Compound	Symmetry	Method	Computed energy band gap [eV]
AlB₂P₃	No. 156	DD-RSH-CAM	0.96